Computed values

| Crystal | System | Method | Computed direct band gap [eV] | expt. |
|---|---|---|---|---|
| 2H-Si | biaxially strained by +4.5% in the (0001) plane | HSE06 hybrid DFT | 0.860 | unstrained Si (diamond, Fd-3m): smallest direct gap 3.4 eV (approximate) |